{"compound": "Re2S2SeTe", "system": "sheet", "method": "WC+SOC", "D(E) averaged from about 0.2 eV below to about 0.2 eV above EF [states/eV per atom]": 0.332}
{"compound": "Ca₄Mg₄Si₃Ge", "space_group": "#107", "system": "biaxially strained by +1.5% in the (001) plane, cell otherwise fixed", "method": "SOGGA11", "strain energy [meV/atom]": 2.841, "average of the two in-plane principal stresses (tension taken as positive) [GPa]": 1.312}
{"compound": "C₅H₁₀N₂Te₂", "space_group": "#15", "system": "at p = 4 GPa", "method": "r2SCAN+D4", "remark": "doubtful: the cell isn't fully relaxed", "average electron effective mass [m0]": 1.18}
{"compound": "Rb₂GeClBr₅", "space_group": "#107", "method": "DFT-PBEsol", "average electron effective mass [m0]": 0.32}